Calculated properties

## L21 ScNi$_2$In, Hf at the Sc position, on 1 of 8 sublattice sites
HSE06 hybrid DFT results
average DOS within approximately ±0.4 eV of the Fermi level: 0.464 states/eV per atom

## NbMo$_3$Se$_8$ [No. 187], S at the Se position (site 2 of 4), on 1 of 24 sublattice sites
r2SCAN+D3(BJ) results
average DOS within approximately ±0.4 eV of the Fermi level: 0.217 states/eV per atom

## Cd$_8$S$_3$O$_2$SeTe$_2$ [No. 25]
r2SCAN meta-GGA results
heat of formation: -0.72 eV/atom

## (100)-oriented ScAgGa surface [No. 71], 4.5 Å slab
DFT (PBEsol) results
average DOS within approximately ±0.2 eV of the Fermi level: 1.011 states/eV per atom

## Ti3V2Mo [Cmmm]
PET-OMat-S (machine-learned potential) results
remark: not the ground state
highest phonon frequency at q = 0 for the cell used in the calculation: 251.5 cm^-1

## CaMgAuIn [No. 12]
DFT (PBEsol) results
Debye temperature Θ$_D$ from the average sound velocity: 219.8 K

## (110)-oriented VWGe$_4$ surface [No. 123], 4.6 Å slab
DFT (PBEsol) results
work function: 4.56 eV

## Hf2CoCuGe2 [P3m1]
PET-OMat-S (machine-learned potential) results
bulk modulus: 140 GPa